Within transition-state theory on HSE06-D3(BJ)//r²SCAN+rVV10, the reaction AsH3(g) + Cl* → AsH2* + HCl(g) (exchange with a surface group; the molecule's H atom bonds to the surface group's Cl atom, and the rest of the molecule stays on the surface) at a surface Ga atom on otherwise clean GaAs(111)A-2×2 (a neighbouring As bears H, 1.66 nm² cell) (remark: not checked against measurements; the products lie above the transition state) is found to have a log10 of the rate of crossing the barrier in s⁻¹ (from the gas at 1 Torr, per free site, 400 °C) of -2.2, a log10 of the rate of crossing the barrier in s⁻¹ (from the gas at 1 Torr, per free site, 550 °C) of -1.3, a log10 of the rate of crossing the barrier in s⁻¹ (from the gas at 1 Torr, per free site, 700 °C) of -0.6, a log10 of the rate constant of crossing the barrier in s⁻¹ (from the adsorbed state, 400 °C) of 2.8, a log10 of the rate constant of crossing the barrier in s⁻¹ (from the adsorbed state, 550 °C) of 4.5 and a log10 of the rate constant of crossing the barrier in s⁻¹ (from the adsorbed state, 700 °C) of 5.7.